* Co diffusion along the Σ7 (21-30)[0001] symmetric tilt grain boundary in hcp Ru: RPBE (remark: the same calculation in r2SCAN missed its lab check) energy of substitutional Co above the most favourable Co configuration there 0.00 eV, relative stability of the Co_Ru–V_Ru pair (energy above the most stable Co state there) 0.84 eV, energy penalty for Co as an interstitial or interstitialcy relative to its most stable state there 0.56 eV